* MgTiNi4 [F-43m, cubic], Co_Ni, 1 of 16 replaced: hybrid DFT (HSE06) DOS within ~0.4 eV of EF 0.517 states/eV per atom
* Ti4Ni4GeSi3 [Pm, monoclinic]: DFT (PBEsol) (remark: doubtful: the average over energy may be far from the value at the Fermi level itself, and can even change the other way) DOS within ~0.4 eV of EF 0.536 states/eV per atom